Calculations on tetragonal HfO<sub>4</sub>Zr in P-4m2 with DFT-r2SCAN (remark: doubtful: it includes the strain energy of another functional's geometry) yield a heat of formation of -3.83 eV atom⁻¹.